Calculated properties

We ran PBE0-D3(BJ) on gaseous Bi(CF3)Cl2 and found that its Bi-C distance (centre to ligand) is 2.325 Å, its Bi-Cl distance (centre to ligand) is 2.420 Å, its intrinsic atomic orbital charge on the central Bi is 1.00 e and its Bader charge on the central Bi is 1.41 e. When gaseous BiEt is calculated with PBE0-D3(BJ), the Bi-C distance (centre to ligand) is 2.271 Å, the intrinsic atomic orbital charge on the central Bi is 0.19 e and the Bader charge on the central Bi is 0.28 e. When gaseous Bi(vinyl)⁻ (doublet, anion of: vinylbismuth) is calculated with ωB97X-D3(BJ), the Bi-C distance (center to ligand) is 2.231 Å. When gaseous BiPh3⁺ (doublet, cation of: triphenylbismuth) is calculated with ωB97X-D3(BJ), the Bi-C distance (center to ligand) is 2.171 Å and the C-Bi-C angle is 107 degrees. We ran ωB97X-D3(BJ) on gaseous Bi(vinyl)2⁺ (singlet, cation of: divinylbismuth) and found that its Bi-C distance (center to ligand) is 2.148 Å and its C-Bi-C angle is 97 degrees. We ran PBE0-D3(BJ) on gaseous BiMe2I and found that its Bi-C distance (centre to ligand) is 2.244 Å, its Bi-I distance (centre to ligand) is 2.818 Å, its intrinsic atomic orbital charge on the central Bi is 0.73 e and its Bader charge on the central Bi is 0.99 e. When gaseous BiPh3 is calculated with PBE0-D3(BJ), the Bi-C distance (centre to ligand) is 2.240 Å, the intrinsic atomic orbital charge on the central Bi is 0.71 e and the Bader charge on the central Bi is 1.02 e.